* tetragonal SnCO4 in P4/nbm: SevenNet-l3i5 (machine-learned potential) formation energy -1.0 eV per atom
* trigonal Mg3S2Te in P3m1: GGA-PBE formation energy -1.2 eV per atom
* trigonal ordered In0.25Ga0.75Te in P3m1: PET-OMat-S+D3(BJ) (machine-learned potential) formation energy -0.3 eV per atom
* Ca3Ag3P2As in P-6: PET-OMat-S (machine-learned potential) formation energy -0.8 eV per atom
* monoclinic TaNiGeSi in Pm: rSCAN (remark: doubtful: it includes the strain energy of another functional's geometry) formation energy -0.2 eV per atom
* orthorhombic SrCaAsCl in Pmmm: GGA-PBEsol formation energy -1.6 eV per atom
* monoclinic ordered Mg0.5Cd0.25Zn0.25Se in Pm: r²SCAN formation energy -1.1 eV per atom
* orthorhombic Ca5ZnO6 in Amm2: GGA-PBEsol formation energy -2.7 eV per atom